Computed values

- cadmium zinc chloride Cd₂ZnCl₆ [C2/m]: PBE+D3(BJ) formation energy -1.21 eV/atom
- MgSb2 [P21/m], (010) surface, 8.1 Å film: DFT (PBEsol) E_vac − E_CBM 4.28 eV
- zinc-blende GaBi [F-43m], (110) surface, 13.4 Å film: CHGNet 0.3.0 (machine-learned potential) specific surface energy 0.18 J/m2
- As₂Se₃, neutral Se vacancy defect (VSe) (site 1 of 3) in a sheet, 30-atom cell, As-rich growth conditions: r2SCAN meta-GGA (remark: doubtful: it includes the strain energy of another functional's geometry) formation energy E_f 0.76 eV